When monoclinic C6H4KNO3 (P21/c, No. 14) is calculated with r²SCAN + spin-orbit coupling, the r2SCAN gap with the coupling is 1.93 eV.
We ran r2SCAN on cubic Al2 Pd1 Pt1 (Fm-3m, No. 225) and found that its states at Fermi level with spin-orbit coupling is 0.31 per eV per atom.